Calculated properties

At the r²SCAN-D4/SMD//B3LYP-D4 level, the aqueous cleavage of the B-F bond of [B(OH)2F-F]⁻ by water (helped by HF) (3 further explicit waters, etchant at 1 mol/L, dissociative path) (remark: this method missed its lab check; the change with temperature is unreliable) shows a log10 k (Eyring, per bond, k in s⁻¹, 80 °C, 1 M etchant) of 4.7. According to ωB97M-V/C-PCM//B3LYP-D4, the aqueous cleavage of the Si-O bond of Si(CH(CH3)2)(OH)2-OSiH3 (a cluster model of a low-k film or a silane's monolayer) by water (3 further explicit waters, in pure water, associative path) (remark: this method missed its lab check; the change with temperature is unreliable) has a decadic logarithm of the Eyring–Polanyi rate per bond in s⁻¹ at 80 °C in neat water of -6.2 and a decadic logarithm of the Eyring–Polanyi rate per bond in s⁻¹ at 160 °C in neat water of -4.6. According to LC-ωPBE-D3(BJ)/SMD//B3LYP-D4, aqueous-phase scission of the germanium–silicon bond in Ge(GeH₃)(SiH₃)(OH)-SiH₃ (a molecular model for SiGe) by the HF₂⁻ ion (3 extra explicit H2O, [etchant] = 1 M, direct route, no adduct) (remark: this method missed its lab check; the change with temperature is unreliable; rough, as its top isn't a saddle; ωB97M-V's barriers for Ge and SiGe are far above those from measured etch rates) has a log10 k (Eyring, per bond, k in s⁻¹, 80 °C, 1 M etchant) of -12.9. According to r²SCAN-D4/SMD//B3LYP-D4, the aqueous cleavage of the Si-O bond of Si(OH)3-OAl(OH)3⁻ (a cluster model of a silicate of Al) by HF with H3O⁺ (microsolvated by 3 additional H2O, c(preassociated etchant) = 1 mol/L, associative path) (remark: this method missed its lab check; the change with temperature is unreliable; the metal has fewer neighbors than in many solids, so may react far more easily than its film; the metal may hold too few waters; forms with a further bridge, which can be much lower, were left out) has a log10 of the per-bond transition state theory rate in s⁻¹ at 80 °C with 1 M preformed etchant complex of 4.9. According to r²SCAN-D4/SMD//B3LYP-D4, the aqueous oxidation of the Ge-H bond of Ge(SiH3)(OH)2-H (a cluster model of SiGe) by HO2⁻ (3 further explicit waters, etchant at 1 mol/L, one-step oxidation) (remark: this method missed its lab check; the change with temperature is unreliable; ωB97M-V's barriers for Ge and SiGe are far above those from measured etch rates) has a log10 k (Eyring, per bond, k in s⁻¹, 80 °C, 1 M etchant) of 3.7. At the ωB97M-V/C-PCM//B3LYP-D4 level, the aqueous cleavage of the Hf-O bond of Hf(OH)3-OZr(OH)3 (a cluster model of doped or mixed HfO2) by OH⁻ (with 3 extra water molecules treated explicitly, 1 mol L⁻¹ etchant, via hydrolysis) (remark: this method missed its lab check; the change with temperature is unreliable; the metal has fewer neighbors than in many solids, so may react far more easily than its film; the metal may hold too few waters; ωB97M-V's barriers on metals are below measured ones; forms with a further bridge, which can be much lower, were left out) shows a log10 k (Eyring, per bond, k in s⁻¹, 80 °C, 1 M etchant) of 3.3. At the ωB97M-V/C-PCM//B3LYP-D4 level, the aqueous cleavage of the Si-N bond of Si(NH2)2F-NHSiH3 (a cluster model of silicon nitride) by F⁻ (6 further explicit waters, etchant at 1 mol/L, associative path) (remark: this method missed its lab check; the change with temperature is unreliable; probably overstates the barrier, as another protonated group would leave first; ωB97M-V's Si-N barriers are far below those from measured etch rates) shows a log10 k (Eyring, per bond, k in s⁻¹, 80 °C, 1 M etchant) of 2.2. According to r²SCAN-D4/SMD//B3LYP-D4, hydrolytic Si–N scission by the acid H₃O⁺(aq) in a Si(NH₂)₂F-NHSiH₃ cluster representing silicon nitride (no further explicit waters, etchant at 1 mol/L, associative path) (remark: this method missed its lab check; the change with temperature is unreliable; probably overstates the barrier, as another protonated group would leave first; a lower path may exist; with so few waters the separated reactants lie too high, so the etchant seems too reactive; ωB97M-V's Si-N barriers are far below those from measured etch rates) has a log10 k (Eyring, per bond, k in s⁻¹, 80 °C, 1 M etchant) of -5.1 and a log10 k (Eyring, per bond, k in s⁻¹, 160 °C, 1 M etchant) of -1.7. According to r²SCAN-D4/SMD//B3LYP-D4, the H₃PO₄-assisted aqueous reaction Si(NH₂)(OH)₂-OSiH₃ + H2O (Si–O cleavage, Si oxynitride cluster model) (3 additional explicit H₂O, etchant at 1 mol L⁻¹, associative reaction path) (remark: this method missed its lab check; the change with temperature is unreliable; probably overstates the barrier, as another protonated group would leave first) has a log10 k (Eyring, per bond, k in s⁻¹, 80 °C, 1 M etchant) of 4.1 and a log10 k (Eyring, per bond, k in s⁻¹, 160 °C, 1 M etchant) of 5.6. At the PBE0-D3(BJ)/SMD//B3LYP-D4 level, the aqueous cleavage of the Si-O bond of SiF3-OB(OH)3⁻ (a cluster model of borosilicate glass) by acid hydrolysis with H3O⁺ (3 further explicit waters, etchant at 1 mol/L, associative path) (remark: this method missed its lab check; the change with temperature is unreliable) shows a log10 k (Eyring, per bond, k in s⁻¹, 80 °C, 1 M etchant) of 8.3 and a log10 k (Eyring, per bond, k in s⁻¹, 160 °C, 1 M etchant) of 7.1. According to PBE0-D3(BJ)/SMD//B3LYP-D4, the aqueous cleavage of the Ge-Ge bond of GeH(GeH3)(SiH3)-GeH3 (a cluster model of SiGe) by HF2⁻ (3 further explicit waters, etchant at 1 mol/L, direct path with no adduct) (remark: this method missed its lab check; the change with temperature is unreliable; ωB97M-V's barriers for Ge and SiGe are far above those from measured etch rates) has a log10 k (Eyring, per bond, k in s⁻¹, 80 °C, 1 M etchant) of -12.3. According to r²SCAN-D4/SMD//B3LYP-D4, the aqueous reaction in which the HO₂⁻ anion oxidizes the silicon–germanium bond of the SiGe model cluster SiH(SiH₃)₂-GeH₃ (3 additional explicit water molecules, 1 M etchant, stepwise oxidation) (remark: this method missed its lab check; the change with temperature is unreliable; ωB97M-V's barriers for Ge and SiGe are far above those from measured etch rates) has a log10 k (Eyring, per bond, k in s⁻¹, 80 °C, 1 M etchant) of 6.2. At the ωB97M-V/C-PCM//B3LYP-D4 level, the wet-etch reaction in which aqueous HF₂⁻ breaks the Si-Si bond of silicon modeled as a Si(OH)₃-SiH₃ cluster (4 additional explicit H₂O, etchant at 1 mol L⁻¹, associative reaction path) (remark: this method missed its lab check; the change with temperature is unreliable) shows a log10 k (Eyring, per bond, k in s⁻¹, 80 °C, 1 M etchant) of 4.6. According to LC-ωPBE-D3(BJ)/SMD//B3LYP-D4, the reaction in water in which HO₂⁻ oxidizes the Ge-H bond of GeH(SiH₃)(OH)-H (a molecular model of SiGe) (3 additional explicit water molecules, 1 M etchant, stepwise oxidation) (remark: this method missed its lab check; the change with temperature is unreliable; ωB97M-V's barriers for Ge and SiGe are far above those from measured etch rates) has a log10 k (Eyring, per bond, k in s⁻¹, 80 °C, 1 M etchant) of -9.0. At the ωB97M-V/C-PCM//B3LYP-D4 level, the oxidative reaction between the HO₂⁻ ion and the Si–H bond of Si(SiH₃)₂(OH)–H (a molecular model of silicon) in aqueous medium (3 additional explicit water molecules, 1 M etchant, stepwise oxidation) (remark: this method missed its lab check; the change with temperature is unreliable) shows a log10 k (Eyring, per bond, k in s⁻¹, 80 °C, 1 M etchant) of 4.0. At the LC-ωPBE-D3(BJ)/SMD//B3LYP-D4 level, the aqueous cleavage of the Si-N bond of Si(OH)3-NHSiH3 (a cluster model of silicon nitride) by H3PO4 (3 further explicit waters, etchant at 1 mol/L, associative path) (remark: this method missed its lab check; the change with temperature is unreliable; ωB97M-V's Si-N barriers are far below those from measured etch rates) shows a log10 k (Eyring, per bond, k in s⁻¹, 80 °C, 1 M etchant) of 4.5 and a log10 k (Eyring, per bond, k in s⁻¹, 160 °C, 1 M etchant) of 3.9. According to r²SCAN-D4/SMD//B3LYP-D4, the cleavage of the Si–Si bond in the Si cluster model Si(SiH₃)₂(OH)-SiH₃ by aqueous F⁻ (3 additional explicit H₂O, etchant at 1 mol L⁻¹, associative reaction path) (remark: this method missed its lab check; the change with temperature is unreliable) has a log10 k (Eyring, per bond, k in s⁻¹, 80 °C, 1 M etchant) of 0.8. At the r²SCAN-D4/SMD//B3LYP-D4 level, the aqueous cleavage of the Ge-Si bond of Ge(SiH3)2(OH)-SiH3 (a cluster model of SiGe) by HF (3 further explicit waters, etchant at 1 mol/L, direct path with no adduct) (remark: this method missed its lab check; the change with temperature is unreliable; ωB97M-V's barriers for Ge and SiGe are far above those from measured etch rates) shows a log10 k (Eyring, per bond, k in s⁻¹, 80 °C, 1 M etchant) of -10.8. At the ωB97M-V/C-PCM//B3LYP-D4 level, the aqueous cleavage of the Ga-As bond of Ga(OH)2(H2O)-AsH2 (a cluster model of GaAs) by water (4 further explicit waters, in pure water, hydrolysis) (remark: this method missed its lab check; the change with temperature is unreliable; the metal has fewer neighbors than in many solids, so may react far more easily than its film; the metal may hold too few waters; ωB97M-V's barriers on metals are below measured ones) shows a decadic logarithm of the Eyring–Polanyi rate per bond in s⁻¹ at 80 °C in neat water of -1.4 and a decadic logarithm of the Eyring–Polanyi rate per bond in s⁻¹ at 160 °C in neat water of -0.3. At the PBE0-D3(BJ)/SMD//B3LYP-D4 level, the aqueous cleavage of the In-O bond of In(OH)2(H2O)-OIn(OH)2(H2O) (a cluster model of In2O3) by oxalic acid (explicit solvation by 3 further H2O, 1 mol dm⁻³ etchant, mechanism in which the metal first coordinates the new ligand) (remark: this method missed its lab check; the change with temperature is unreliable; rough, as its top isn't a saddle; the metal has fewer neighbors than in many solids, so may react far more easily than its film; the metal may hold too few waters; ωB97M-V's barriers on metals are below measured ones; forms with a further bridge, which can be much lower, were left out) shows a log10 k (Eyring, per bond, k in s⁻¹, 80 °C, 1 M etchant) of 5.3. At the r²SCAN-D4/SMD//B3LYP-D4 level, the wet-etch reaction in which aqueous HF₂⁻ breaks the Si-Si bond of silicon modeled as a Si(SiH₃)(OH)₂-SiH₃ cluster (3 additional explicit H₂O, etchant at 1 mol L⁻¹, associative reaction path) (remark: this method missed its lab check; the change with temperature is unreliable) shows a log10 k (Eyring, per bond, k in s⁻¹, 80 °C, 1 M etchant) of 4.8. At the r²SCAN-D4/SMD//B3LYP-D4 level, the aqueous cleavage of the Si-H bond of SiHF2-H by HF2⁻ (3 further explicit waters, etchant at 1 mol/L, associative path) (remark: this method missed its lab check; the change with temperature is unreliable) shows a log10 k (Eyring, per bond, k in s⁻¹, 80 °C, 1 M etchant) of 7.6. According to r²SCAN-D4/SMD//B3LYP-D4, the oxidation by aqueous Cl₂ of the Si–Si bond in silicon modeled as a SiH(SiH₃)₂–SiH₃ cluster (3 additional explicit water molecules, 1 M etchant, single-step oxidation) (remark: this method missed its lab check; the change with temperature is unreliable) has a log10 k (Eyring, per bond, k in s⁻¹, 80 °C, 1 M etchant) of 1.7. At the r²SCAN-D4/SMD//B3LYP-D4 level, the aqueous oxidation of the Ge-Ge bond of GeH(SiH3)2-GeH3 (a cluster model of SiGe) by H2O2 (3 further explicit waters, etchant at 1 mol/L, one-step oxidation) (remark: this method missed its lab check; the change with temperature is unreliable; B3LYP-D4 and ωB97M-V disagree, so the saddle may be misplaced; ωB97M-V's barriers for Ge and SiGe are far above those from measured etch rates) shows a log10 k (Eyring, per bond, k in s⁻¹, 80 °C, 1 M etchant) of -5.7. At the PBE0-D3(BJ)/SMD//B3LYP-D4 level, the aqueous cleavage of the In-N bond of [In(OH)3-NH2]⁻ (a cluster model of InN in an alkali) by H2O2 (keeping its O-O bond) (explicit solvation by 3 further H2O, 1 mol dm⁻³ etchant, mechanism in which the metal first coordinates the new ligand) (remark: this method missed its lab check; the change with temperature is unreliable; the metal has fewer neighbors than in many solids, so may react far more easily than its film; the metal may hold too few waters; ωB97M-V's barriers on metals are below measured ones) shows a log10 k (Eyring, per bond, k in s⁻¹, 80 °C, 1 M etchant) of 7.9. At the ωB97M-V/C-PCM//B3LYP-D4 level, Si–O bond cleavage in SiF₃-OB(OH)₂ (a borosilicate glass cluster model) by OH⁻ in aqueous solution (3 additional explicit H₂O, etchant at 1 mol L⁻¹, associative reaction path) (remark: this method missed its lab check; the change with temperature is unreliable) shows a log10 k (Eyring, per bond, k in s⁻¹, 80 °C, 1 M etchant) of 2.5. According to DLPNO-CCSD(T)/CBS//B3LYP-D4 plus ωB97M-V/SMD solvation, the aqueous cleavage of the Si-Si bond of SiH3-SiH3 (a cluster model of silicon) by F⁻ with NH4⁺ (microsolvated by 3 additional H2O, c(preassociated etchant) = 1 mol/L, associative path) (remark: this method missed its lab check; the change with temperature is unreliable; rough, as its top isn't a saddle) has a log10 of the per-bond transition state theory rate in s⁻¹ at 80 °C with 1 M preformed etchant complex of -3.3. At the LC-ωPBE-D3(BJ)/SMD//B3LYP-D4 level, the aqueous cleavage of the Si-O bond of Si(OH)3-OAl(OH)3⁻ (a cluster model of a silicate of Al) by F⁻ (3 further explicit waters, etchant at 1 mol/L, associative path) (remark: this method missed its lab check; the change with temperature is unreliable; continuum solvation is poor at so high a charge; the metal has fewer neighbors than in many solids, so may react far more easily than its film; the metal may hold too few waters; forms with a further bridge, which can be much lower, were left out) shows a log10 k (Eyring, per bond, k in s⁻¹, 80 °C, 1 M etchant) of -5.3. According to PBE0-D3(BJ)/SMD//B3LYP-D4, the reaction of HF₂⁻(aq) with the low-k SiOCH model cluster SiF₃-CH₃ that cleaves the Si–C bond (4 additional explicit H₂O, etchant at 1 mol L⁻¹, associative reaction path) (remark: this method missed its lab check; the change with temperature is unreliable) has a log10 k (Eyring, per bond, k in s⁻¹, 80 °C, 1 M etchant) of -5.8. According to ωB97M-V/C-PCM//B3LYP-D4, the aqueous cleavage of the Si-H bond of Si(SiH3)(PH2)(OH)-H (a cluster model of silicon with phosphorus) by HF2⁻ (3 further explicit waters, etchant at 1 mol/L, associative path) (remark: this method missed its lab check; the change with temperature is unreliable) has a log10 k (Eyring, per bond, k in s⁻¹, 80 °C, 1 M etchant) of 3.3. At the r²SCAN-D4/SMD//B3LYP-D4 level, aqueous-phase scission of the zirconium–oxygen bond in Zr(OH)₂F-OZr(OH)₃ (a molecular model for ZrO₂) by the OH⁻ ion (with 3 extra water molecules treated explicitly, 1 mol L⁻¹ etchant, via hydrolysis) (remark: this method missed its lab check; the change with temperature is unreliable; the metal has fewer neighbors than in many solids, so may react far more easily than its film; the metal may hold too few waters; ωB97M-V's barriers on metals are below measured ones; forms with a further bridge, which can be much lower, were left out) shows a log10 k (Eyring, per bond, k in s⁻¹, 80 °C, 1 M etchant) of 5.7. At the ωB97M-V/C-PCM//B3LYP-D4 level, the aqueous cleavage of the Ge-Ge bond of GeH(SiH3)2-GeH3 (a cluster model of SiGe) by water (3 further explicit waters, in pure water, direct path with no adduct) (remark: this method missed its lab check; the change with temperature is unreliable; ωB97M-V's barriers for Ge and SiGe are far above those from measured etch rates) shows a decadic logarithm of the Eyring–Polanyi rate per bond in s⁻¹ at 80 °C in neat water of -16.6 and a decadic logarithm of the Eyring–Polanyi rate per bond in s⁻¹ at 160 °C in neat water of -12.5.